| Compound | Symmetry | Functional | Result |
|---|---|---|---|
| IrAsTe | Pmn21, No. 31 | SevenNet-0 (machine-learned potential) | bulk modulus 115 GPa |
| HfSn2GeO8 | Cmm2 | LC-ωPBE | theoretical band gap 9.3 eV |